Computed values

| Compound | Space group | System | Method | Remark | Result |
|---|---|---|---|---|---|
| Cu1 K1 Mg1 S2 | P2/c | neutral copper vacancy (V_Cu), 40-atom cell | TM | - | total spin moment per cell 1.001 Bohr magnetons; largest on-site spin moment 0.268 Bohr magnetons |
| delta-AuSn | P63/mmc | Ti substituting for Sn, 12.5% Ti | PBEsol | - | mean density of states in a window of roughly ±0.4 eV centred on E_F 0.537 states/eV per atom |
| Al5 As1 P1 Sb3 | Imm2 | - | r2SCAN | - | formation energy from the elements -0.39 eV/atom |
| Ag1 Ca4 Cd3 | Im3̄m | - | MS-B86bl | doubtful: it includes the strain energy of another functional's geometry | formation energy from the elements -0.32 eV/atom |
| MnZn2N3 | Cmc21 | (100) surface, 4.7 Å film | PBEsol | not the ground state | mean density of states in a window of roughly ±0.2 eV centred on E_F 0.322 states/eV per atom; spin polarization around the Fermi energy -23.50 %; largest on-site spin moment 1.282 Bohr magnetons |
| Bi1 La2 Te1 (101) | I4₁/amd | 11.6 Å film | WC | - | work function Φ 3.39 eV |
| C3 Ge2 S3 Si1 Zn3 | P31m | - | LDA | - | hole conductivity effective mass (directional harmonic mean) 0.519 m₀; formation energy referenced to the P3m1 phases of ZnGeCS and ZnSiCS -4.145 meV/atom |
| Si7C | Cm | Ga substituting for C (site 2 of 2), 1 in 4 | HSE06 | - | mean density of states in a window of roughly ±0.4 eV centred on E_F 0.117 states/eV per atom |